formula; symmetry; method; remark; result
Zn4SeTe3; Cmmm; r2SCAN+SOC; doubtful: it includes the strain energy of another functional's geometry; enthalpy of formation -0.28 eV per atom
HfTi4S4Se6; P3m1, No. 156; optB88-vdW; -; DOS near EF (about ±0.4 eV) 0.349 states/eV per atom
RbIBr2; P6_3/mmc, No. 194; SCAN; -; electron effective mass 0.90 m₀
Ir7Al; Fm-3m, No. 225; PET-MAD-S 1.6 (machine-learned potential); without LO-TO splitting; ω_max(Γ) 255 cm⁻¹